Computed values

amorphous Ga-Zn-O with Ga:Zn = 1:1, Zn atom (bonded to 4 O; 3.80 Å from the defect) at an O vacancy holding two H (charge +2; as one H on metal and a hydroxyl; the missing O was bonded to 2 Ga and 1 Zn; nearest metals Zn at 1.7 Å, Ga at 1.8 Å, Ga at 3.0 Å, Ga at 3.1 Å and Ga at 3.6 Å); LAK on r2SCAN geometries (remark: such values missed their lab check; a learned potential made the glass; includes a lasting rearrangement of the glass); ⁶⁷Zn quadrupole coupling C_Q (eQV_zz/h) 15.2 MHz
amorphous In-Zn oxide (In:Zn = 2:1), Zn atom (bonded to 4 O at 1.92 to 2.16 Å), defect-free, quenched sample 3; DFT (r2SCAN) (remark: such values missed their lab check; a learned potential made the glass); ⁶⁷Zn quadrupole coupling C_Q (eQV_zz/h) 30.0 MHz; electric-field-gradient (EFG) asymmetry η 0.65
amorphous Ga-Zn-O with Ga:Zn = 1:5, Zn atom (bonded to 4 O; 3.81 Å from the defect) at an O vacancy holding one H (charge -1; as H on metal; the missing O was bonded to 4 Zn; nearest metals Zn at 1.6 Å, Zn at 1.7 Å, Zn at 1.7 Å, Zn at 2.2 Å and Zn at 3.5 Å); HSE06 on r2SCAN geometries (remark: such values missed their lab check; a learned potential made the glass; metals trap two of the electrons, and in HSE06 such forms are almost never as stable as charge +1); ⁶⁷Zn quadrupole coupling C_Q (eQV_zz/h) -34.5 MHz
amorphous In-Zn-O with In:Zn = 1:3, Zn atom (bonded to 4 O; 3.38 Å from the defect) (the lower in coupling of 2 such) at interstitial H (charge -1; as H on metal; nearest metals Zn at 1.7 Å, Zn at 1.8 Å, Zn at 2.4 Å, Zn at 3.0 Å and Zn at 3.3 Å); HSE06 on r2SCAN geometries (remark: such values missed their lab check; a learned potential made the glass; it may ionize in a larger cell; usually not the lowest form at this charge); ⁶⁷Zn quadrupole coupling C_Q (eQV_zz/h) 28.9 MHz
In-Ga-Zn oxide (amorphous, 10:1:1 metal atomic ratio), Zn atom (bonded to 4 O; 3.80 Å from the defect) at an O vacancy holding one H (charge +1; as H on metal; the missing O was bonded to 3 In and 1 Ga; nearest metals Ga at 1.8 Å, In at 2.2 Å, In at 2.5 Å, In at 2.8 Å and In at 3.6 Å); DFT (r2SCAN) (remark: such values missed their lab check; a learned potential made the glass; the structure isn't a minimum in HSE06); ⁶⁷Zn quadrupole coupling C_Q (eQV_zz/h) 26.8 MHz; electric-field-gradient (EFG) asymmetry η 0.71
amorphous In-Ga-Zn oxide (In:Ga:Zn = 1:3:6), Zn atom (bonded to 4 O; to 5 O without the defect; 2.60 Å from the defect) at an O vacancy holding two H (charge +2; as one H on metal and a hydroxyl; the missing O was bonded to 1 Ga and 3 Zn; nearest metals Ga at 1.6 Å, Zn at 2.1 Å, Zn at 2.1 Å, Zn at 2.6 Å and In at 3.4 Å); HSE06 on r2SCAN geometries (remark: such values missed their lab check; a learned potential made the glass); ⁶⁷Zn quadrupole coupling C_Q (eQV_zz/h) 15.1 MHz
amorphous Ga-Zn-O with Ga:Zn = 2:1, Zn atom (bonded to 4 O at 1.93 to 2.10 Å), defect-free, melt-quenched sample 7; DFT (r2SCAN) (remark: such values missed their lab check; a learned potential made the glass); ⁶⁷Zn quadrupole coupling C_Q (eQV_zz/h) -19.3 MHz; electric-field-gradient (EFG) asymmetry η 0.83
In-Ga-Zn oxide (amorphous, 4:2:3 metal atomic ratio), Zn atom (bonded to 4 O; 3.42 Å from the defect) at an O vacancy with one H 2.2 Å away (charge -1; as H on metal; the missing O was bonded to 2 In and 2 Ga; the metals nearest to the vacant site are In at 1.5 Å, Zn at 1.7 Å, In at 2.3 Å, Ga at 2.8 Å and Ga at 3.7 Å); HSE06 on r2SCAN geometries (remark: such values missed their lab check; a learned potential made the glass; metals trap two of the electrons, and in HSE06 such forms are almost never as stable as charge +1); ⁶⁷Zn quadrupole coupling C_Q (eQV_zz/h) -26.2 MHz
amorphous Ga-Zn oxide (Ga:Zn = 1:2), Zn atom (bonded to 5 O; 3.86 Å from the defect) at an O vacancy holding one H (charge -1; as H on metal; the missing O was bonded to 3 Ga; nearest metals Ga at 1.5 Å, Ga at 1.9 Å, Ga at 2.0 Å, Zn at 2.5 Å and Zn at 3.4 Å); DFT (r2SCAN) (remark: such values missed their lab check; a learned potential made the glass; it may ionize in a larger cell; metals trap two of the electrons, and in HSE06 such forms are almost never as stable as charge +1); ⁶⁷Zn quadrupole coupling C_Q (eQV_zz/h) 11.5 MHz; electric-field-gradient (EFG) asymmetry η 0.68
low-density amorphous structure of InGaZnO₄ at 4.75 grams per cubic centimetre, Zn atom (neighbours O at 1.92 and 1.94 Å; H at 1.53 Å; nearest metal Zn at 2.87 Å; 1.53 Å from the defect) at an O vacancy with one H 3.0 Å away (charge -1; as H on metal; the missing O was bonded to 2 In and 1 Zn; the metals nearest to the vacant site are In at 1.4 Å, In at 2.4 Å, Zn at 2.6 Å, Ga at 3.1 Å and In at 3.7 Å); LAK on r2SCAN geometries (remark: such values missed their lab check; a learned potential made the glass; metals trap two of the electrons, and in HSE06 such forms are almost never as stable as charge +1); ⁶⁷Zn quadrupole coupling C_Q (eQV_zz/h) 52.0 MHz; electric-field-gradient (EFG) asymmetry η 0.60
amorphous In-Zn-O with In:Zn = 1:5, Zn atom (bonded to 4 O at 1.91 to 2.02 Å), defect-free, melt-quenched sample 4; HSE06 on r2SCAN geometries (remark: such values missed their lab check; a learned potential made the glass); ⁶⁷Zn quadrupole coupling C_Q (eQV_zz/h) -21.3 MHz
In-Ga-Zn oxide (amorphous, 1:1:4 metal atomic ratio), Zn atom (bonded to 4 O at 1.89 to 2.03 Å), defect-free, melt-quenched sample 6; DFT (r2SCAN) (remark: such values missed their lab check; a learned potential made the glass); ⁶⁷Zn quadrupole coupling C_Q (eQV_zz/h) -18.6 MHz; electric-field-gradient (EFG) asymmetry η 0.78